Computed values

With rev-vdW-DF2, we obtain for NH2 adsorbed on the Ru(0001) surface precovered with 5.9 × 10^14 NH/cm² (surface cell area 1.02 nm²) (remark: the layer rearranges into a lower form than its reference) a total net Bader charge summed over the adsorbate atoms of -0.34 e, a Δφ on adsorption of -0.32 eV and a highest-frequency harmonic mode of the adsorbate of 3406 1/cm. With rev-vdW-DF2, we obtain for MoO2Cl2 on B-precovered Mo(110) (23.2 B/nm²) (surface cell area 1.12 nm²) a total net Bader charge summed over the adsorbate atoms of -0.73 e, a Δφ on adsorption of 0.27 eV and a highest-frequency harmonic mode of the adsorbate of 995 1/cm. With r2SCAN+rVV10, we obtain for MeSH adsorbed on amorphous SiO2 with 4.1 F per nm² (molecular adsorption, coverage 0.69 nm⁻²) (remark: one small patch, and a learned potential made the glass; the surface is metastable, as it has a lower form) a q_ads (Bader, net) of 0.03 e and an adsorption-induced vacuum level shift of -0.08 eV. With r2SCAN+rVV10, we obtain for SiH2(NEt2)2 adsorbed on hydroxylated α-Al2O3(0001), with 15.3 bridging OH per nm² (molecular adsorption, coverage 0.73 nm⁻²) a q_ads (Bader, net) of 0.00 e and an adsorption-induced vacuum level shift of 0.31 eV.